Calculated properties

Q: What does DFT-r2SCAN give for AuCu2PSe4 in I-42m (remark: doubtful: the gap is so narrow that the bands may be crossed or inverted)?
A: The calculated Eg (direct) is 0.081 eV.

Task: estimate the DFT-PBEsol result for Cu2HgPbSSe3 in Cm (remark: without LO-TO splitting).
Answer: highest Γ-point phonon frequency 288 cm-1